Within HSE06 on r²SCAN geometries, an In atom (bonded to 5 O at 2.04 to 2.19 Å) in amorphous InGaZnO4 of low density (5.53 g/cm³) (defect-free, quenched sample 5) (remark: such values missed their lab check, which had only other elements; a learned potential made the glass) is found to have a ¹¹⁵In nuclear quadrupole coupling constant (C_Q) of 193 MHz.